Calculated properties

At the DFT (PBEsol) level, Au5Ag2 in P-1 shows a DOS near EF (about ±0.4 eV) of 0.282 states/eV per atom. According to DFT (r2SCAN), Ta₄AlB₁₀ in P6/mmm, no. 191 has a DOS near EF (about ±0.4 eV) of 0.243 states/eV per atom. According to DFT (PBEsol), Ti5WRu4 in P4/mmm has a DOS near EF (about ±0.4 eV) of 0.491 states/eV per atom. According to DFT (PBEsol), a neutral O interstitial in Sr4TaTi3O12 in Im-3m (40-atom cell) has a DOS near EF (about ±0.4 eV) of 0.043 states/eV per atom. At the r2SCAN-L level, a neutral Si vacancy (V_Si) in Co₃Si in Fm3̄m, no. 225 (32-atom cell) shows a DOS near EF (about ±0.4 eV) of 0.865 states/eV per atom, a spin polarization around the Fermi energy of -50.51 %, a M_tot per cell of 31.76 Bohr magnetons and a largest local magnetic moment (spin contribution) of 1.643 Bohr magnetons. At the hybrid DFT (HSE06) level, a neutral W vacancy in HfWCr4 in F-43m (24-atom cell) shows a DOS near EF (about ±0.4 eV) of 0.542 states/eV per atom. According to hybrid DFT (HSE06), SnGe₃C₂ in P3m1, no. 156 has a DOS near EF (about ±0.4 eV) of 0.108 states/eV per atom. According to DFT (PBEsol), B at the C position (B_C) (next to 3 Ta and 3 V) in HfTaVC₂ in R3m, no. 160 (1 in 14) has a DOS near EF (about ±0.4 eV) of 0.456 states/eV per atom. At the r2SCAN-L level, Fe substituting for Ru in KRuO3 in R-3m (1 in 8) shows a DOS near EF (about ±0.4 eV) of 0.334 states/eV per atom, a spin polarization around the Fermi energy of -8.18 %, a M_tot per cell of 1.964 Bohr magnetons and a largest local magnetic moment (spin contribution) of 1.353 Bohr magnetons. At the DFT (PBEsol) level, a neutral Sn interstitial in Sc6Sn2N in Fm-3m (36-atom cell) shows a DOS near EF (about ±0.4 eV) of 0.996 states/eV per atom. At the DFT (PBEsol) level, Sr₂Pt₄AlSi₃ in P4̄m2, no. 115 shows a DOS near EF (about ±0.4 eV) of 0.532 states/eV per atom. According to DFT (PBEsol), Ga at the Sn position (Ga_Sn) (10-fold site) in Ti₇Sn₄ in C2/m, no. 12 (1 in 12) has a DOS near EF (about ±0.4 eV) of 1.014 states/eV per atom.